With harmonic transition-state theory on optB88-vdW//rev-vdW-DF2, we obtain for the reaction SiCHCH2* → CH2CH* + Si* on Al-terminated θ-CuAl2(001) (remark: the same calculation in rev-vdW-DF2 missed its lab check on barriers; the surface itself rearranges) a log10 of the forward rate coefficient in s⁻¹ at 200 °C of 7.3, a log10 of the forward rate coefficient in s⁻¹ at 300 °C of 8.3, a log10 of the forward rate coefficient in s⁻¹ at 400 °C of 9.1 and a log10 of the backward rate constant in site⁻¹ s⁻¹ at 300 °C and unit coverages of 0.6. With harmonic transition-state theory on r2SCAN+rVV10//rev-vdW-DF2, we obtain for the reaction CCCC* → 2 C2* on Si-terminated IrSi(011) (axes b < a < c) (remark: the same calculation in rev-vdW-DF2 missed its lab check on barriers) a log10 of the forward rate coefficient in s⁻¹ at 200 °C of -5.7, a log10 of the forward rate coefficient in s⁻¹ at 300 °C of -2.5, a log10 of the forward rate coefficient in s⁻¹ at 400 °C of -0.3 and a log10 of the backward rate constant in site⁻¹ s⁻¹ at 300 °C and unit coverages of 2.2. With harmonic transition-state theory on r2SCAN+rVV10//rev-vdW-DF2, we obtain for the reaction Rh(hfac)* + O* → Rh* + CF3C(O)2CHC(CF3)O* on Rh(111) (hfac: hexafluoroacetylacetonate) (remark: the same calculation in rev-vdW-DF2 missed its lab check on barriers; the saddle is only one stage's, and another may be higher; DFT didn't follow the whole path; the slab's lower magnetic state isn't used) a log10 of the forward rate coefficient in s⁻¹ per surface site at 200 °C, for unit coverages of the reactants of -4.2, a log10 of the forward rate coefficient in s⁻¹ per surface site at 300 °C, for unit coverages of the reactants of -1.3, a log10 of the forward rate coefficient in s⁻¹ per surface site at 400 °C, for unit coverages of the reactants of 0.8 and a log10 of the backward rate constant in site⁻¹ s⁻¹ at 300 °C and unit coverages of 7.5. Calculations on the reaction C6H6* → cyclo[CCHCHCHCHCH]* + H* on Si-terminated C54-TiSi2(111) precovered with 18.4 Si per nm² (1.36 nm² cell) with harmonic transition-state theory on rev-vdW-DF2 (remark: this method missed its lab check on clean surfaces' barriers; the surface itself rearranges; the layer rearranges into a lower form than its reference; an adsorbed state may be short-lived; the layer is metastable; only an estimate, as no saddle converged) yield a log10 of the forward rate coefficient in s⁻¹ at 200 °C of 8.2, a log10 of the forward rate coefficient in s⁻¹ at 300 °C of 9.3, a log10 of the forward rate coefficient in s⁻¹ at 400 °C of 10.1 and a log10 of the backward rate constant in site⁻¹ s⁻¹ at 300 °C and unit coverages of -3.2. Calculations on the reaction Sc(N(CH3)2)2* + H* → Sc(N(CH3)2)* + HN(CH3)2* on Al/Sc-terminated Al3Sc(111) with harmonic transition-state theory on optB88-vdW//rev-vdW-DF2 (remark: the same calculation in rev-vdW-DF2 missed its lab check on barriers; the saddle is only one stage's, and another may be higher; DFT didn't follow the whole path) yield a log10 of the forward rate coefficient in s⁻¹ per surface site at 200 °C, for unit coverages of the reactants of -0.5, a log10 of the forward rate coefficient in s⁻¹ per surface site at 300 °C, for unit coverages of the reactants of 2.2, a log10 of the forward rate coefficient in s⁻¹ per surface site at 400 °C, for unit coverages of the reactants of 4.0 and a log10 of the backward rate constant in site⁻¹ s⁻¹ at 300 °C and unit coverages of 10.3. With harmonic transition-state theory on RPBE//rev-vdW-DF2, we obtain for the reaction CO2* → CO* + O* on Al-terminated RuAl(100) a log10 of the forward rate coefficient in s⁻¹ at 200 °C of 5.3, a log10 of the forward rate coefficient in s⁻¹ at 300 °C of 6.8, a log10 of the forward rate coefficient in s⁻¹ at 400 °C of 7.8, a log10 of the backward rate constant in site⁻¹ s⁻¹ at 300 °C and unit coverages of 6.0 and a log10 of the probability of reaction per surface impingement from the gas at 300 °C of -2.3. Calculations on the reaction Co(tmeda)Cl2* → Co(CH3N(CH2)CH2CH2N(CH3)CH3)Cl2* + H* on Al/Co-terminated CoAl(110) (tmeda: tetramethylethylenediamine) with harmonic transition-state theory on rev-vdW-DF2 (remark: this method missed its lab check on barriers) yield a log10 of the forward rate coefficient in s⁻¹ at 200 °C of 6.2, a log10 of the forward rate coefficient in s⁻¹ at 300 °C of 7.1, a log10 of the forward rate coefficient in s⁻¹ at 400 °C of 7.7, a log10 of the backward rate constant in site⁻¹ s⁻¹ at 300 °C and unit coverages of 1.1 and a log10 of the probability of reaction per surface impingement from the gas at 300 °C of 0.0. Calculations on cleavage of fluorine from surface-bound SiF₃N(CH₃)₂, with SiF₂N(CH₃)₂ and F both staying adsorbed, on CoSi₂(111) terminated by silicon with harmonic transition-state theory on rev-vdW-DF2 (remark: this method missed its lab check on barriers; the saddle is mainly another motion than the bond's breaking) yield a log10 of the forward rate coefficient in s⁻¹ at 200 °C of 6.0, a log10 of the forward rate coefficient in s⁻¹ at 300 °C of 6.9, a log10 of the forward rate coefficient in s⁻¹ at 400 °C of 7.5, a log10 of the backward rate constant in site⁻¹ s⁻¹ at 300 °C and unit coverages of 1.8 and a log10 of the probability of reaction per surface impingement from the gas at 300 °C of -6.3. Calculations on CHCHC(ads) → CHC(ads) + CH(ads) on TaSi₂(101̄2) with Si termination with harmonic transition-state theory on r2SCAN+rVV10//rev-vdW-DF2 (remark: the same calculation in rev-vdW-DF2 missed its lab check on barriers; the surface itself rearranges; a much lower path may exist) yield a log10 of the forward rate coefficient in s⁻¹ at 200 °C of -7.1, a log10 of the forward rate coefficient in s⁻¹ at 300 °C of -3.5 and a log10 of the forward rate coefficient in s⁻¹ at 400 °C of -1.0. Calculations on the surface reaction CH₃C(O)CHC(CH₂)O_ads → CH₂C(O)CHC(CH₂)O_ads + H_ads on NiSi(010) terminated by both Ni and Si atoms (axis convention b < a < c) with harmonic transition-state theory on RPBE//rev-vdW-DF2 yield a log10 of the forward rate coefficient in s⁻¹ at 200 °C of 2.3, a log10 of the forward rate coefficient in s⁻¹ at 300 °C of 4.1, a log10 of the forward rate coefficient in s⁻¹ at 400 °C of 5.4 and a log10 of the backward rate constant in site⁻¹ s⁻¹ at 300 °C and unit coverages of 5.3. With harmonic transition-state theory on rev-vdW-DF2, we obtain for SiCl₂I* ⟶ SiClI* + Cl* at the Ni-terminated (100) facet of δ-phase Ni₂Si (lattice constants b < a < c) (remark: this method missed its lab check on barriers; a bond is so stretched that an adsorbate may be little more than its pieces) a log10 of the forward rate coefficient in s⁻¹ at 200 °C of 9.5, a log10 of the forward rate coefficient in s⁻¹ at 300 °C of 10.1 and a log10 of the forward rate coefficient in s⁻¹ at 400 °C of 10.5. Calculations on the reaction Ru(acac)3* → Ru(CH3C(O)CHC(CH2)O)(acac)2* + H* on Ru(0001) precovered with 7.5 H per nm² (1.59 nm² cell, acac: acetylacetonate) with harmonic transition-state theory on optB88-vdW//rev-vdW-DF2 (remark: the same calculation in rev-vdW-DF2 missed its lab check on clean surfaces' barriers; may be too fast, as any rise to the separated fragments isn't counted) yield a log10 of the forward rate coefficient in s⁻¹ at 200 °C of 11.2, a log10 of the forward rate coefficient in s⁻¹ at 300 °C of 11.5 and a log10 of the forward rate coefficient in s⁻¹ at 400 °C of 11.7. With harmonic transition-state theory on RPBE//rev-vdW-DF2, we obtain for CHOH(a) → COH(a) + H(a) on the Ir(111) facet a log10 of the forward rate coefficient in s⁻¹ at 200 °C of 8.0, a log10 of the forward rate coefficient in s⁻¹ at 300 °C of 8.7, a log10 of the forward rate coefficient in s⁻¹ at 400 °C of 9.3 and a log10 of the backward rate constant in site⁻¹ s⁻¹ at 300 °C and unit coverages of 3.2. With harmonic transition-state theory on RPBE//rev-vdW-DF2, we obtain for the dissociation of adsorbed AlFI into adsorbed AlI and F on the Al/Ni-terminated NiAl(110) surface a log10 of the forward rate coefficient in s⁻¹ at 200 °C of 5.9, a log10 of the forward rate coefficient in s⁻¹ at 300 °C of 7.1, a log10 of the forward rate coefficient in s⁻¹ at 400 °C of 8.0 and a log10 of the backward rate constant in site⁻¹ s⁻¹ at 300 °C and unit coverages of 12.0. Calculations on the reaction Mo(NH)(CO)2* → MoN(CO)2* + H* on Mo/N-terminated β-Mo2N(001) with harmonic transition-state theory on optB88-vdW//rev-vdW-DF2 (remark: the same calculation in rev-vdW-DF2 missed its lab check on barriers) yield a log10 of the forward rate coefficient in s⁻¹ at 200 °C of 4.1, a log10 of the forward rate coefficient in s⁻¹ at 300 °C of 5.7, a log10 of the forward rate coefficient in s⁻¹ at 400 °C of 6.8 and a log10 of the backward rate constant in site⁻¹ s⁻¹ at 300 °C and unit coverages of 4.9. With harmonic transition-state theory on r2SCAN+rVV10//rev-vdW-DF2, we obtain for CH₄(a) → CH₃(a) + H(a) on the Mo(111) facet (remark: the same calculation in rev-vdW-DF2 missed its lab check on barriers) a log10 of the forward rate coefficient in s⁻¹ at 200 °C of 5.9, a log10 of the forward rate coefficient in s⁻¹ at 300 °C of 6.8, a log10 of the forward rate coefficient in s⁻¹ at 400 °C of 7.5, a log10 of the backward rate constant in site⁻¹ s⁻¹ at 300 °C and unit coverages of 3.5 and a log10 of the probability of reaction per surface impingement from the gas at 300 °C of -3.9.